[revTPSS] ordered Ge0.125Si0.875 in No. 121, under biaxial strain of +3% in the (001) plane: atomic volume = 21 Å^3/atom
[optB88-vdW] theta-tantalum mononitride, under biaxial strain of +1.5% in the (10-10) plane: DOS near EF (about ±0.2 eV) = 0.031 states/eV per atom, energy relative to the unstrained structure = 11.28 meV atom⁻¹, mean in-plane stress (negative in compression) = 10.95 GPa